Simulation summary

1. an O vacancy with added H near the interface of amorphous HfO2 on amorphous SiO2, 5.5 Å into the amorphous HfO2 from interface 1: HSE06 (remark: one site in one model) total spin magnetisation in charge state +1 0.00 μB, shortest bond length of the H atom, to Hf, charge state +1 2.004 Å, IAO atomic charge of H for the defect in charge state +1 -0.29 e